First-principles data

MoNbSe3S (space group No. 156) was studied in PBE+D3(BJ), where its a-axis lattice constant equals 3.318 Å, its unit-cell parameter c equals 12.42 Å, its density ρ equals 6.419 g/cm³, its mean nearest-neighbour (NN) spacing equals 2.515 Å and its average bond length from S to its 3 closest atoms equals 2.453 Å.
The point defect Hg_In in InCu2LaO4 (space group No. 2) (1/4 substitution) was studied in r²SCAN, where its a-axis lattice constant equals 3.712 Å, its length of lattice vector b equals 6.150 Å, its unit-cell parameter c equals 6.033 Å, its average nearest-neighbor distance at the 6-coordinate dopant site equals 2.575 Å and its change in cell volume per atom equals 1.267 %.
The point defect Bi_Te (3-fold site) in tellurantimony (diantimony tritelluride) (biaxial ε∥ = +3% on (0001), 8.33% Bi) was studied in PBE+D3(BJ), where its a-axis lattice constant equals 4.402 Å, its unit-cell parameter c equals 28.81 Å, its average nearest-neighbor distance at the 3-coordinate dopant site equals 3.096 Å and its change in cell volume per atom equals -0.305 %.
Within GGA-PBEsol, the point defect Al_Mg (site 2 of 2) in CdMg3O4 (space group No. 123) ((001)-oriented, in-plane biaxial strain of -2%, 1 of 12 sites doped) is found to have an a-axis lattice constant of 4.308 Å, a unit-cell parameter c of 4.619 Å, an average nearest-neighbor distance at the 6-coordinate dopant site of 2.064 Å and a change in cell volume per atom of 3.344 %.